Simulation summary

1. a-Ga-Zn-O (cation ratio Ga:Zn = 1:1), Ga atom (bonded to 4 O; 3.95 Å from the defect) at an O vacancy holding one H (charge +1; as H on metal; the missing O was bonded to 2 Ga and 2 Zn; nearest metals Ga at 1.8 Å, Zn at 2.0 Å, Ga at 2.5 Å, Zn at 2.7 Å and Zn at 2.9 Å): r2SCAN meta-GGA (remark: such values missed their lab check; a learned potential made the glass) quadrupole coupling C_Q of ⁷¹Ga 19.4 MHz, field-gradient asymmetry η 0.52